Calculated properties

DSH predicts that SrGeP2 (I-42d, no. 122) has a calculated VBM–CBM gap of 1.46 eV.
GGA-PBEsol predicts that HfAu4Al (Cmmm, no. 65) has a longitudinal sound velocity v_l (polycrystalline) of 3.820 km/s, a polycrystalline transverse sound velocity of 1.753 km/s and a Θ_D (elastic) of 228.3 K.
GGA-PBEsol predicts that Sc2InAl2N5 (C2/m) (+2% biaxial strain in the (001) plane) has an elastic strain energy of 10.27 meV per atom and a direction-averaged in-plane stress σ_ip (positive for tension) of 7.614 GPa.
GGA-PBEsol gives cubic zinc(II) selenide (+3% strain applied along the [111] axis) an elastic strain energy of 5.911 meV per atom and an applied uniaxial stress (σ > 0 for tension) of 2.943 GPa.
rev-vdW-DF2 predicts that BSe (R-3m) (+1% biaxial strain in the (0001) plane) has an elastic strain energy of 2.627 meV per atom and a direction-averaged in-plane stress σ_ip (positive for tension) of 2.581 GPa.
r2SCAN meta-GGA gives V2Pt3Zn (P4/mmm, no. 123) a V/N of 14.1 Å³ per atom.
GGA-PBEsol gives Hf2NiS4 (Cm, no. 8) a K_0 of 82 GPa.
GW (G0W0@LDA) predicts that HfO2 (Pmn21) (remark: doubtful: the k-points may have missed a band edge, or a crossing of bands) has a calculated E_g^dir of 5.973 eV. In the lab, HfO2 (phase not stated) shows a smallest direct gap of 5.9 eV.
r²SCAN+D3(BJ) gives GaAl3N4 (R3m, no. 160) (with the lattice vectors of InAl3N4) a minimum optical phonon frequency ω_min at the Γ point (imaginary modes negative) of 131.4 cm⁻¹, an average electronic part of the relative permittivity of 4.708, a directionally averaged long-wavelength refractive index of 2.170 and a birefringence (n_e − n_o) of 0.011.
TM gives PdNiIn3 (P3m1, no. 156) a near-Fermi-level density of states (DOS, window half-width ≈ 0.2 eV) of 0.314 states/eV per atom.
GAM gives HfZr2MoN4 (Pmmm) a V/N of 11.7 Å³ per atom.
optPBE-vdW predicts that MgMn2O3 (C2/m) has a calculated VBM–CBM gap of 1.35 eV.
SCAN predicts that Ca2IrCdC (P4/mmm, no. 123) has a calculated VBM–CBM gap of 0.00 eV.
GGA-PBEsol gives NiPt (R-3m) (+1.5% biaxial strain in the (10-10) plane) (remark: without LO-TO splitting) an ω_max(Γ) of 243 cm⁻¹.
HSE06 hybrid DFT gives Sc2TiPd3 (Cmmm) a calculated VBM–CBM gap of 0.00 eV.
BLYP gives Mg3ZnO4 (Pmmm, no. 47) (at 16 GPa) a V/N of 9.2 Å³ per atom.
PET-OMat-S (machine-learned potential) predicts that MgInZr8Cu2 (I4/mmm, no. 139) has a ΔH_f of -0.14 eV/atom.
r²SCAN+D3(BJ) predicts that Lu4N2TeSSe (Cm, no. 8) has a calculated VBM–CBM gap of 1.39 eV.
r²SCAN+rVV10 gives YRu2P2 (Fmmm, no. 69) a V/N of 15.4 Å³ per atom.
PET-MAD-S 1.6 (machine-learned potential) gives VNb3C2P2 (P3m1, no. 156) a C44 of 177.6 GPa, an isotropic Poisson ratio (VRH) of 0.247, a longitudinal sound velocity v_l (polycrystalline) of 7.671 km/s, a polycrystalline transverse sound velocity of 4.449 km/s and a Θ_D (elastic) of 624.6 K.
GGA-PBEsol gives La2YAlO6 (R-3, no. 148) (remark: doubtful) a conduction-band effective mass of 2.59 m₀.
GGA-PBEsol gives Cd3ZnO4 (R3m, no. 160) a V/N of 14.9 Å³ per atom.
r2SCAN meta-GGA gives Cd6Se3TeS2 (P31m, no. 157) a V/N of 28.6 Å³ per atom.
rVV10 gives Nb2S (P4/nmm, no. 129) (+3% strain applied along the [110] axis) (remark: without LO-TO splitting) an ω_max(Γ) of 302 cm⁻¹.